Computed values

* Al8Mo3 (space group C2/m, no. 12): r2SCAN (remark: not checked against measurements; it has a gap in HSE06, so may be no metal) Se,closed/SFS (area ratio, closed electron pockets to total Fermi surface) 50 %, fraction of the total Fermi surface area in closed hole pockets 50 %
* LiIr (space group P-6m2): r2SCAN (remark: not checked against measurements) fraction of the Fermi surface area on open sheets 100 %
* LiIrGa2 (space group Fm-3m): r2SCAN (remark: not checked against measurements) fraction of the Fermi surface area on open sheets 84 %, fraction of the total Fermi surface area in closed hole pockets 14 %, Se,closed/SFS (area ratio, closed electron pockets to total Fermi surface) 2 %